Q: What does r2SCAN with HSE06 band edges give for AlP(001) with a Mo3Si overlayer (remark: this method failed a lab check: a barrier's change between two contacts on one III–V crystal; this method failed a lab check: a barrier's change between two nitrides or other such compounds on Si or Ge)?
A: The electron barrier is 0.652 eV and the hole barrier is 1.61 eV.

Q: What does r2SCAN+rVV10 with HSE06 band edges give for Pm-3n Nb3Te(110) on I-42d AgInTe2(110) (remark: this method failed a lab check: a barrier's change between two metals on one substrate)?
A: The electron barrier is 0.373 eV and the hole barrier is 0.423 eV.